Computed values

We ran r2SCAN ΔSCF on r2SCAN+rVV10 geometries on an O atom (in C2F3O2; bonded to C; accepting an H bond from O) of reacted CF3COOH (split into C2F3O2 (on Cu) and H (on O)) on bare Cu2O(111) surface (θ = 0.81 nm⁻²) (remark: not checked against measurements; another termination may be more stable; the surface is metastable, as it has a lower form; includes a rearrangement of the slab; other products may be lower) and found that its initial-state term of ΔE_B(O 1s) relative to O attached to C in CF3COOH gas is -0.28 eV.